Co2Ga2Ge (P-3m1) by MACE-MPA-0 (machine-learned potential) -> formation energy from the elements -0.26 eV atom⁻¹
Li5CuO4, (100)-oriented film, ca. 10 Å thick, in the ordered crystal's own setting, outermost Li sites occupied by K by hybrid DFT (HSE06) -> computed energy band gap 1.04 eV
Ta3Mo8 (C2/m), (100) surface, 11.3 Å film by hybrid DFT (HSE06) (remark: doubtful: it includes the strain energy of another functional's geometry) -> γ_surf 3.79 J m-2
TaMnFeSn (F-43m) by DFT (r2SCAN) -> mean atomic volume 14.1 Å^3/atom
MnBiS2Cl (Pnma), (0 1 0) surface plane, 5.7 Å thin film by DFT (PBEsol) (remark: not the ground state) -> computed energy band gap 0.00 eV
ZnAt2 (I-42d), neutral At-on-Zn antisite defect, 30-atom host supercell by PBEsol+SOC (remark: doubtful) -> total spin magnetic moment of the cell 0.470 μ_B, largest atomic spin magnetic moment 0.167 μ_B, maximum absolute local orbital moment 0.122 μ_B
Ba2Sb3AsP2 (P1) by hybrid DFT (HSE06) -> calculated density 5.220 g/cm3, mean nearest-neighbour (NN) spacing 2.634 Å, lattice parameter a 5.209 Å, lattice parameter b 7.409 Å, lattice constant c 7.488 Å, mean nearest-neighbour (NN) distance of arsenic for a coordination number of 2 2.485 Å
Sr2CuGa (R3m) by DFT (PBEsol) -> formation energy from the elements -0.24 eV atom⁻¹
Si4C (Imm2), Bi on the Si site (site 2 of 5), 1 out of 40 by BEEF-vdW -> DOS within ~0.4 eV of EF 0.105 states/eV per atom
LiSr3TaO6 (R-3c), neutral Li vacancy, 44-atom cell by DFT (r2SCAN) -> mean radial shift ⟨Δr⟩ of the defect's first neighbours (negative if inward) 0.104 Å, maximum host-atom displacement Δr_max 0.159 Å
Ti2RuZn (P4/mmm) by OFR2 -> DOS within ~0.4 eV of EF 0.547 states/eV per atom
ZrTi2SiO8 (Cmmm), (0 1 0) surface plane, 9.7 Å thin film by DFT (PBEsol) -> CBM depth below vacuum 5.59 eV